Simulation summary

Crystal & Space group & Case & Functional & Remark & Result \\
\hline
wurtzite AlN & - & Hf_Al-Li_Al associate, charge +1, spin 1, about Cs symmetry, nucleus: N with 3 Al at 1.89 to 1.91 Å and 1 Li at 2.14 Å, with the most spin, mean of 2 alike & r2SCAN on HSE06 geometries & in a test radical the isotropic part was over 25% off the all-electron value & isotropic ¹⁴N hfcc 20.5 MHz; axial part b of the ¹⁴N hyperfine interaction (A∥ = a_iso + 2b) 17.0 MHz \\
amorphous mixed oxide of indium, gallium and zinc in the atomic proportions 1:4:1 & - & O atom (neighbours Ga at 1.89 Å (which has 4 O), Ga at 1.96 Å (4 O), Ga at 1.98 Å (4 O), Zn at 2.19 Å (4 O); 3.83 Å from the defect) at an O vacancy (charge +2; the missing O was bonded to 3 Ga; nearest metals Ga at 2.4 Å, Ga at 2.8 Å, Ga at 2.9 Å, Ga at 3.2 Å and Ga at 3.3 Å), 1 eV broadening, energy scale calibrated to ZnO's measured peak & r2SCAN with a full core hole & not checked against measurements; a learned potential made the glass; includes a lasting rearrangement of the glass & O K-edge absorption intensity at the top of peak 1 of 2 (as a cross section) 1.54 Mb; absolute height of the 2nd of 2 peaks in the oxygen K-edge absorption spectrum 0.96 Mb \\
polar orthorhombic (Pca21) ZrO2 with Mg on 6.25% of the cation sites and W on 6.25% of the cation sites & - & stress-free, one quasi-random Zr28Mg2W2O64 cell, uniform polarization reversal with the polar and spacer layers swapping roles & r2SCAN+rVV10 & - & average displacement of the anions with respect to the cations 0.552 Å; effective anion charge averaged over the switching path -1.99 e \\
otherwise adsorbate-free GaAs(110) surface & - & reaction PH3(g) + Cl* → PH2* + HCl(g) (exchange with a surface group; the molecule's H atom bonds to the surface group's Cl atom, and the rest of the molecule stays on the surface) at a surface Ga atom, a neighbouring As bears H, 1.35 nm² cell & transition-state theory on HSE06-D3(BJ)//r2SCAN+rVV10 & not checked against measurements; a lower path may exist; the barrier may be largely the molecule's release from another site; the products lie above the transition state & log10 r (r in s⁻¹ per free site), from the gas phase at 1 Torr and 400 °C -1.9; log10 r (r in s⁻¹ per free site), from the gas phase at 1 Torr and 550 °C -1.1; log10 r (r in s⁻¹ per free site), from the gas phase at 1 Torr and 700 °C -0.5; log10 of the rate constant in s⁻¹ from the adsorbed state at 400 °C 0.2; log10 of the rate constant in s⁻¹ from the adsorbed state at 550 °C 2.5; log10 of the rate constant in s⁻¹ from the adsorbed state at 700 °C 4.0 \\
HfB2 & P6/mmm & dissolved Al, rich limits set by the pure elements or spontaneous vacancies, ignoring other compounds & PBEsol on r2SCAN geometries & not checked against measurements; may not be converged with the cell's size; this route is in doubt & Q_int (equilibrium, Hf-rich, from the most stable site) 10.96 eV; Q_int (equilibrium, B-rich, from the most stable site) 12.95 eV \\
baddeleyite (ZrO2) & - & Hg_Zr, charge -1, spin 1/2, about C1 symmetry, nucleus: O with 3 Zr at 2.15 to 2.25 Å and 1 Hg at 2.22 Å, 4.37 Å from the atom with the most spin & r2SCAN on HSE06 geometries & this charge is never the stable one; in a test radical the isotropic part was over 25% off the all-electron value & isotropic ¹⁷O HFCC -32.4 MHz; anisotropic ¹⁷O hyperfine coupling constant b (A∥ = a + 2b) -17.3 MHz \\
amorphous In-Zn mixed oxide with a molar In-to-Zn ratio of 2:1 & - & In atom (bonded to 5 O; 3.55 Å from the defect) at interstitial H (charge -1; as a hydroxyl; nearest metals Zn at 2.4 Å, In at 2.8 Å, In at 2.9 Å, In at 3.0 Å and In at 3.1 Å) & r²SCAN & such values missed their lab check, which had only other elements; a learned potential made the glass; metals trap two of the electrons, and in HSE06 such forms are almost never as stable as charge +1 & ¹¹⁵In quadrupole coupling C_Q (eQV_zz/h) 322 MHz; quadrupolar asymmetry 0.23 \\
gaseous SnCp & - & name: (cyclopentadienyl)tin & binary-encounter-Bethe (BEB) theory on Hartree-Fock orbitals with an ωB97M-V threshold & this method missed its lab check & maximum total electron ionization cross section σ_max 16.1 Å² \\